crystal, space group, functional, formation energy [eV per atom]
V₂CoSrBa₂F₁₄, "C2/c, No. 15", r2SCAN+U, -3.6
LaB2O4Cl, P-1, r2SCAN+rVV10, -3.0